{"formula": "AuGaSn", "sg": "F-43m", "xc": "SevenNet-l3i5 (machine-learned potential)", "formation energy [eV per atom]": -0.16}
{"formula": "AlCuPt₂", "sg": "P4/mmm, No. 123", "xc": "RPA@r2SCAN", "formation energy [eV per atom]": -0.73}
{"formula": "CuNiZr₄", "sg": "P4/mmm, No. 123", "xc": "r2SCAN", "formation energy [eV per atom]": -0.20}
{"formula": "Mg₃S₅Se₃Zn₅", "sg": "P3m1, No. 156", "xc": "LDA", "formation energy [eV per atom]": -1.03}
{"formula": "CuInSc₂", "sg": "P4/mmm, No. 123", "xc": "BLYP", "formation energy [eV per atom]": -0.34}
{"formula": "AlMoTi₂", "sg": "Fm3̄m, No. 225", "xc": "HSE06", "remark": "doubtful: it includes the strain energy of another functional's geometry", "formation energy [eV per atom]": -0.36}
{"formula": "CrF₅Li₂O", "sg": "Cm, No. 8", "xc": "HSE06", "formation energy [eV per atom]": -2.60}
{"formula": "Mg₂RhSr", "sg": "R3m, No. 160", "xc": "r2SCAN+SOC", "formation energy [eV per atom]": -0.23}